formula & symmetry & system & method & result \\
\hline
CuAlSiTe4 & I-4, no. 82 & - & HSE06 & computed lowest direct bandgap 2.248 eV; Hill shear modulus 20.23 GPa; Hill Young's modulus E_H 50.41 GPa; single-crystal elastic constant C11 52.16 GPa; single-crystal elastic constant C12 16.62 GPa; single-crystal elastic constant C13 27.88 GPa \\
MgCdZn4O6 & P3 & -3% biaxial strain in the (0001) plane & GW (G0W0@r²SCAN) & computed lowest direct bandgap 2.443 eV \\
Sr2Mg2SiGe & Pmc2_1, no. 26 & - & HSE06 & computed lowest direct bandgap 0.433 eV; median optical transition energy 2.644 eV \\
K2LaNb5O15 & P4/mbm, no. 127 & - & GW (G0W0@r²SCAN) & computed lowest direct bandgap 3.634 eV \\
LaKF4 & P4/mmm, no. 123 & keeping the LaAgF4 lattice & DD-r²SCANH & computed lowest direct bandgap 12.48 eV \\
C8H16N2O8S2 & P-1 & at 3 GPa & HSE06+D3 & computed lowest direct bandgap 4.495 eV \\
SnGe2SSe5 & Cm, no. 8 & (001) biaxial strain, ε = +0.8% & HSE06+D3 & computed lowest direct bandgap 1.322 eV; energy difference ΔE with respect to the unstrained lattice 1.435 meV atom⁻¹; average in-plane normal stress (+ tensile, − compressive) 1.219 GPa \\
In2Ga3Al3N8 & P3m1, no. 156 & - & r²SCAN+rVV10 & computed lowest direct bandgap 1.412 eV \\
C20H10N4S2 & P-1 & at 2 GPa & B3LYP & computed lowest direct bandgap 1.733 eV \\
BeAs2 & C2/c, no. 15 & at 16 gigapascals & revPBE0 & computed lowest direct bandgap 1.737 eV \\
CsGeO6Cl & P312, no. 149 & uniaxially strained by -1.6% along [11-20] & r²SCAN0 & computed lowest direct bandgap 5.518 eV \\
C4H4GaI3N2 & P-1 & +0.8% biaxial strain in the (001) plane & r²SCAN+D3(BJ) & computed lowest direct bandgap 2.555 eV \\